Simulation summary

Task: estimate the WC result for Cu7Ni (#225) (-2.4% isotropic strain within the (001) plane).
Answer: N(E) within ~0.2 eV of EF 0.330 states/eV per atom

Experiment gives Sn (I41/amd) a shear modulus of 20 GPa. Experiment gives Sn (β, I41/amd) a Young's modulus of 50 GPa.
Q: What does PBEsol give for hexagonal diamond Sn?
A: The Hill shear modulus is 23.39 GPa, the Hill-averaged Young's modulus is 59.42 GPa, the elastic stiffness coefficient c11 is 77.48 GPa, the elastic stiffness coefficient c12 is 29.68 GPa, the elastic stiffness coefficient c13 is 20.77 GPa and the elastic stiffness coefficient c33 is 90.35 GPa.

Q: What does PBEsol give for Cu2InAlO4 (#12) (-1% isotropic strain within the (010) plane)?
A: The atomic volume is 11.7 A^3/atom.

Task: estimate the HSE03 result for In2NSb (P-4m2).
Answer: computed band gap 0.00 eV